Compound & System & Theory & Remark & avg. bond length (stretching bonds) [Å] & Longitudinal interatomic force constant (Cartesian IFC) of the bond [eV/Å²] \\
\hline
amorphous SiO2 with 4.1 OH per nm² & band of the symmetric Si-O stretch of O bonded to two Si (mixed with the motion of the slab's own bonds; rock of CH2 bonded to C and Si; one mode per cell) at the reacting site before the step O-H* + O-Si(nPr)Cl2* → (O)2Si(nPr)Cl* + HCl (earlier: Si(nPr)Cl3 binds at O-H and loses Cl as HCl), 1.5 nm² cell & r2SCAN+rVV10 & one small patch, and a learned potential made the glass & 1.625 & 24.9 \\